Calculated properties

tetragonal NiCu₂ (space group I4/mmm) / PW91 / theoretical bandgap energy 0.00 eV
BaScGeSi, (010) film, roughly 8 angstroms thick, using the ordered phase's crystallographic axes / DFT (PBE) / near-Fermi-level density of states (DOS, window half-width ≈ 0.2 eV) 0.943 states/eV per atom
cubic NbNi₂Al (space group Fm-3m), (110) surface plane, d_slab = 4.2 Å / DFT (r2SCAN) / work function φ 4.54 eV
trigonal GaAlSb₂ (space group P3m1), (11-20) surface plane, d_slab = 6.6 Å / DFT (PBE) / surface energy 0.46 J m⁻²
monoclinic Ge₄S₂SeTe (space group Cm), sheet, thickness 1 layer / SCAN (remark: doubtful) / electron affinity 3.65 eV
tetragonal K₂ClBr (space group P4/mmm), (110) surface plane, d_slab = 13.1 Å / HSE06@PBE / electron affinity 1.30 eV
pyrite-type RuO₂, (110) surface plane, d_slab = 5.1 Å / DFT (PBEsol) / average nearest-neighbor distance ⟨d_NN⟩ 1.881 Å / film thickness (nucleus to nucleus) 4.885 Å / separation of the closest pair of atoms 1.848 Å
monoclinic WNbSi₄ (space group C2/m), point defect Si_W⁰, supercell size: 36 atoms / DFT (PBE) / mean outward relaxation of the nearest neighbours around the defect 0.072 Å / largest host-atom relaxation distance 0.096 Å
NbVN2 (space group P-6) / DFT (PBE) (remark: doubtful: it includes the strain energy of another functional's geometry) / heat of formation -1.09 eV/atom
rhombohedral ZnSiN₂ (space group R3m), (11-20) surface plane, d_slab = 9.2 Å / HSE06@PBE / electron affinity 3.95 eV
Nb₂AlC MAX phase (space group P6₃/mmc), point defect Ge_Al, sublattice concentration 1/8 / DFT (r2SCAN) / a 3.111 Å / unit cell dimension c 13.84 Å / ⟨d⟩ from the doped site to its 12 NNs 2.972 Å / volume change per atom -0.221 %
tetragonal InAl₂PAs₂ (space group I-4m2), (100) surface plane, d_slab = 8.1 Å / revTPSS / electron affinity 4.22 eV
tetragonal NiAg₂Al₃ (space group P4/mmm) / DFT (PBE) / compression modulus 106 GPa
orthorhombic LaAlO₃ (space group Imma), point defect Ge_Al, sublattice concentration 1/8 / PET-OMat-S (machine-learned potential) / substitution energy 4.62 eV
monoclinic ZrTi₂SnS₈ (space group Pm) / PBE+D3(BJ) / a 8.233 Å / b-axis lattice constant 3.516 Å / unit cell dimension c 8.433 Å / calculated density 3.835 g cm⁻³ / average nearest-neighbor distance ⟨d_NN⟩ 2.451 Å / conventional unit-cell parameter β 94.52 °
monoclinic InGaAlP₃ (space group Cm), point defect v_P⁰ (next to 1 Al, 1 Ga and 2 In), biaxially strained by +1.6% in the (100) plane (ordered-cell indices), supercell of 36 atoms, chemical potentials of the pure elements / DFT-LDA (remark: doubtful: it includes the strain energy of another functional's geometry) / formation energy 3.22 eV
orthorhombic HfTa₂Ge₆ (space group C222), point defect v_Ge⁰ (next to 5 Ge, 3 Hf and 2 Ta), pure-element reservoirs, 36-atom supercell / LAK (remark: doubtful: it includes the strain energy of another functional's geometry) / formation energy 1.26 eV
monoclinic Mo₂SeS₃ (space group Cm), sheet, thickness 1 layer / PBE+D3(BJ) / cleaving energy 0.52 J m⁻²
hexagonal Ba₂Li₂CS (space group P-6m2), (11-20) surface plane, d_slab = 8.3 Å / DFT-LDA / electron affinity 2.27 eV
orthorhombic SiSeS (space group I2₁2₁2₁) / DFT (r2SCAN) (remark: doubtful: it includes the strain energy of another functional's geometry) / heat of formation -0.62 eV/atom
monoclinic Zn₄S₂SeTe (space group Pm), point defect Zn_Te⁰, pure-element reservoirs, 32-atom supercell / SevenNet-l3i5 (machine-learned potential) / formation energy 2.40 eV
orthorhombic SrCaC₂O₆ (space group Pmc2₁), point defect v_Ca⁰, supercell size: 40 atoms / DFT (PBE) / mean outward relaxation of the nearest neighbours around the defect 0.274 Å / largest host-atom relaxation distance 0.429 Å
hexagonal NbCrGe (space group P-62m), (10-10) surface plane, d_slab = 11.6 Å / DFT (PBEsol) (remark: doubtful) / work function φ 4.41 eV
CaCu2O3 (space group Pmmn) / LDA+U / V/N 11.4 Å3/atom